DFT results

r2SCAN+U run on Ba4La2Cu6O13 (Fmmm) finished: formation energy = -2.11 eV/atom
r2SCAN run on HfTi2Mo (Immm) finished: principal component of the electric field gradient at the hafnium site = -12.9 ×10²¹ V/m², EFG asymmetry parameter η at the Hf site = 0.49, size of the Hf NMR quadrupolar coupling CQ = 1050 MHz, highest zero-field quadrupole resonance frequency of the Hf nuclei = 219 MHz, principal component of the electric field gradient at the titanium site = 2.52 ×10²¹ V/m², EFG asymmetry parameter η at the Ti site = 0.48